Computed values

DFT (PBEsol) run on C15 Ni2Sc, +3.6% [110]/[001] shear strain finished: mean distance to the nearest neighbour = 2.517 Å, shortest distance from Sc to its first shell of neighbours = 2.780 Å, longest distance from Sc to its first shell of neighbours = 2.974 Å
DFT (PBEsol) run on SnSO4, 2D sheet, biaxial strain ε_∥ = +1% finished: mean distance to the nearest neighbour = 1.603 Å, height between the outermost atoms = 4.768 Å, shortest distance from Sn to its first shell of neighbours = 2.179 Å, longest distance from Sn to its first shell of neighbours = 2.186 Å
DFT (PBE) run on rhombohedral W4Ta3 [R3], +4.5% [1-100]/[11-20] shear strain finished: mean distance to the nearest neighbour = 2.721 Å, shortest distance from Ta to its first shell of neighbours = 2.709 Å, longest distance from Ta to its first shell of neighbours = 3.313 Å
DFT (PBE) run on trigonal TaZrLaO6 [P312], in the unit cell of LaTiTaO6 finished: mean distance to the nearest neighbour = 2.039 Å, mean distance from the Zr site to its 6 nearest neighbours = 2.068 Å
DFT (PBEsol) run on orthorhombic Cs2SiP2 [Ibam], uniaxial [010] strain of -1.5%, laterally clamped finished: mean distance to the nearest neighbour = 2.745 Å, shortest distance from Si to its first shell of neighbours = 2.278 Å, longest distance from Si to its first shell of neighbours = 2.278 Å
DFT (PBEsol) run on WTaS2Se2, 2D sheet finished: mean distance to the nearest neighbour = 2.469 Å, height between the outermost atoms = 3.493 Å, lattice constant a = 3.266 Å, lattice constant b = 5.658 Å, mean distance from the W site to its 6 nearest neighbours = 2.463 Å
DFT (PBEsol) run on cubic PtP2 [Pa-3], in the unit cell of PtAs2 finished: mean distance to the nearest neighbour = 2.350 Å, mean distance from the P site to its 4 nearest neighbours = 2.452 Å
DFT (PBEsol) run on orthorhombic Co3Pd2RuSi3 [Amm2], +0.75% [001]/[100] shear strain finished: mean distance to the nearest neighbour = 2.307 Å, shortest distance from Ru to its first shell of neighbours = 2.381 Å, longest distance from Ru to its first shell of neighbours = 3.050 Å
r2SCAN+D3(BJ) run on tetragonal PbHgF6 [P4/mmm], in the unit cell of HgGeF6 finished: mean distance to the nearest neighbour = 2.048 Å, mean distance from the Pb site to its 2 nearest neighbours = 2.048 Å
DFT (PBE) run on tetragonal VO2 [P4_2/mnm], in the unit cell of NbO2 finished: mean distance to the nearest neighbour = 1.949 Å, mean distance from the V site to its 6 nearest neighbours = 2.034 Å
r2SCAN meta-GGA run on Mo2Pt4NiSi5 [Pm], +2% uniaxial strain along [001], other dimensions held finished: mean distance to the nearest neighbour = 2.431 Å, shortest distance from Mo to its first shell of neighbours = 2.484 Å, longest distance from Mo to its first shell of neighbours = 3.090 Å
DFT (PBEsol) run on rhombohedral ordered InAs0.4Sb0.6 [R3m], in the unit cell of In5P2Sb3 finished: mean distance to the nearest neighbour = 2.685 Å, mean distance from the As site to its 4 nearest neighbours = 2.651 Å